Calculated properties

formula  symmetry  case  functional  remark  result
rocksalt GaTe  -  Cd(Ga), 1-in-16 replacement  HSEsol  -  D(E) averaged from about 0.4 eV below to about 0.4 eV above EF 0.323 states/eV per atom
Cu9NiPt2  Cmmm  Ni(Cu)⁰ (site 2 of 4), 24-atom simulation cell  rMS-RPBEl  -  D(E) averaged from about 0.4 eV below to about 0.4 eV above EF 0.708 states/eV per atom
Al8CuAgW2  P312  -  hybrid DFT (HSE06)  -  D(E) averaged from about 0.4 eV below to about 0.4 eV above EF 0.358 states/eV per atom
Ni8ZrLaB2  P6/mmm  -  rev-vdW-DF2  -  D(E) averaged from about 0.4 eV below to about 0.4 eV above EF 0.614 states/eV per atom
Ge5Si7C4  P1  V(Ge)⁰ (site 4 of 5), 32-atom simulation cell  DFT-LDA  -  D(E) averaged from about 0.4 eV below to about 0.4 eV above EF 0.166 states/eV per atom
AlNi3Ru2Si4  Cmmm  -  revTPSS  -  D(E) averaged from about 0.4 eV below to about 0.4 eV above EF 0.322 states/eV per atom
Bi2AuY  P4/mmm  -  r2SCAN+rVV10  -  D(E) averaged from about 0.4 eV below to about 0.4 eV above EF 0.461 states/eV per atom
MgNi4P2  P42/mnm  neutral Ni vacancy, 28-atom cell  hybrid DFT (HSE06)  -  D(E) averaged from about 0.4 eV below to about 0.4 eV above EF 0.374 states/eV per atom
CaMgIn  P31m  neutral Ca-on-Mg antisite, 27-atom cell  DFT (PBEsol)  -  D(E) averaged from about 0.4 eV below to about 0.4 eV above EF 0.586 states/eV per atom
CuFeCoGe2  P2/c  Ni substituting for Cu, 1 in 6  DFT (r2SCAN)  -  D(E) averaged from about 0.4 eV below to about 0.4 eV above EF 0.577 states/eV per atom
In2Ti5  C2/m  -  DFT (r2SCAN)  -  D(E) averaged from about 0.4 eV below to about 0.4 eV above EF 1.027 states/eV per atom
CaSc4Se5  C2/m  Y substituting for Sc (site 1 of 2), 1 in 12  DFT (PBEsol)  -  D(E) averaged from about 0.4 eV below to about 0.4 eV above EF 0.481 states/eV per atom
NbIr3  Pm-3m  Cr substituting for Ir, 1 in 24  DFT (r2SCAN)  -  D(E) averaged from about 0.4 eV below to about 0.4 eV above EF 0.397 states/eV per atom; spin polarization near the Fermi level -1.87 %; total spin magnetic moment of the cell 2.678 μ_B; highest spin moment of any atom 2.781 μ_B
La8P4S3  C2/m  V(La)⁰ (next to 3 P and 3 S), 30-atom simulation cell  SCAN  -  D(E) averaged from about 0.4 eV below to about 0.4 eV above EF 0.494 states/eV per atom
Zr2HfScN4  P2/m  C(i)⁰, 32-atom simulation cell  DFT (r2SCAN)  -  D(E) averaged from about 0.4 eV below to about 0.4 eV above EF 0.248 states/eV per atom
Ba2CuSn3  Fmmm  -  DFT (PBEsol)  -  D(E) averaged from about 0.4 eV below to about 0.4 eV above EF 0.416 states/eV per atom
theta-CuAl2  -  Sb(Al), 25% Sb doping  DFT (r2SCAN)  -  D(E) averaged from about 0.4 eV below to about 0.4 eV above EF 0.291 states/eV per atom
Au6La5Sr  C2/m  Pt(Au) (next to 6 Au, 6 La and 2 Sr), 1-in-18 replacement  DFT (r2SCAN)  -  D(E) averaged from about 0.4 eV below to about 0.4 eV above EF 0.760 states/eV per atom
Ni4La2MgGe3  P-4m2  -  r2SCAN+rVV10  -  D(E) averaged from about 0.4 eV below to about 0.4 eV above EF 0.686 states/eV per atom
Cu3SbSe4  P-43m  Bi(Se), 1-in-16 replacement  vdW-DF-cx  -  D(E) averaged from about 0.4 eV below to about 0.4 eV above EF 0.442 states/eV per atom
Mg3Zr  P4/mmm  neutral Kr interstitial, 48-atom cell  DFT (r2SCAN)  -  D(E) averaged from about 0.4 eV below to about 0.4 eV above EF 0.534 states/eV per atom
SnIr2U2  P4/mbm  -  DFT (PBEsol)  -  D(E) averaged from about 0.4 eV below to about 0.4 eV above EF 2.113 states/eV per atom; spin polarization near the Fermi level 45.59 %; highest spin moment of any atom 0.867 μ_B
NiMgCaGe2  I-4m2  O(i)⁰, 25-atom simulation cell  r2SCAN-L  -  D(E) averaged from about 0.4 eV below to about 0.4 eV above EF 0.444 states/eV per atom
Co2VSi3  R3m  Ni(Co) (next to 7 Si and 1 V), 1-in-8 replacement  DFT-LDA  -  D(E) averaged from about 0.4 eV below to about 0.4 eV above EF 0.408 states/eV per atom
Ni2RhCr  F222  V(Ni)⁰ (site 1 of 2), 32-atom simulation cell  r2SCAN+rVV10  doubtful  D(E) averaged from about 0.4 eV below to about 0.4 eV above EF 1.102 states/eV per atom; spin polarization near the Fermi level -0.91 %; total spin magnetic moment of the cell 0.713 μ_B; highest spin moment of any atom 2.675 μ_B
ZrTaMo2S8  P-6m2  -  GFN1-xTB (tight binding)  doubtful: it relaxed to a cell whose proportions differ from the given one's by over 8%  D(E) averaged from about 0.4 eV below to about 0.4 eV above EF 0.305 states/eV per atom
Al16Rh7Ti6  Fm-3m  Ge(Al) (9-fold site), 1-in-16 replacement  DFT (r2SCAN)  -  D(E) averaged from about 0.4 eV below to about 0.4 eV above EF 0.470 states/eV per atom
Zn5Pt6Zr  C2/m  V(Zn)⁰ (site 3 of 3), 36-atom simulation cell  DFT (r2SCAN)  doubtful  D(E) averaged from about 0.4 eV below to about 0.4 eV above EF 0.253 states/eV per atom
Ni2PdPt2Fe5  P4/mmm  Co(Pt), 25% Co doping  r2SCAN+rVV10  -  D(E) averaged from about 0.4 eV below to about 0.4 eV above EF 0.704 states/eV per atom; spin polarization near the Fermi level -61.05 %; total spin magnetic moment of the cell 36.93 μ_B; highest spin moment of any atom 3.179 μ_B
YPtAg2  I4/mmm  -  r2SCAN+SOC  -  D(E) averaged from about 0.4 eV below to about 0.4 eV above EF 0.296 states/eV per atom
Ru2LaMgGe2  P4mm  Ag(Ru), 1-in-8 replacement  HSEsol  -  D(E) averaged from about 0.4 eV below to about 0.4 eV above EF 0.356 states/eV per atom
InCu6Au  P-6m2  -  PBEsol+D3  -  D(E) averaged from about 0.4 eV below to about 0.4 eV above EF 0.274 states/eV per atom